DFT results

hydroxylated β-Ga₂O₃(010) at a terminal OH coverage of 5.8 nm⁻² and a bridging OH coverage of 5.8 nm⁻², surface Ga atom (bonded to 5 O, and to N of the adsorbate; 1.7 Å below the adsorbate-free surface's top heavy atom) beside the adsorbed product of the step O-H* + Hf(NMe2)4 → O-Hf(NMe2)3* + HNMe2, coverage 0.73 per nm² by PBEsol ΔSCF on r2SCAN+rVV10 geometries (remark: its lab check passed, but had no case like this; the product may have lower forms) => Ga 2p3/2 BE shift from the substrate signal -0.41 eV
[VCl₆]⁻ anion in water, octahedral, singlet by B3LYP-D4/C-PCM with no outer waters => highest vibrational wavenumber in the harmonic approximation 340 1/cm